{"compound": "MgGaAlO4", "space_group": "Imma", "system": "+2% biaxial strain in the (001) plane", "method": "LDA", "computed E_g^dir [eV]": 3.319}